DFT results

learned potential, on a structure that it relaxed and DFT didn't run on orthorhombic NiGe, (011) facet finished: CO adsorption energy from a machine learning potential (structure relaxed with that potential, not DFT) = -0.78 eV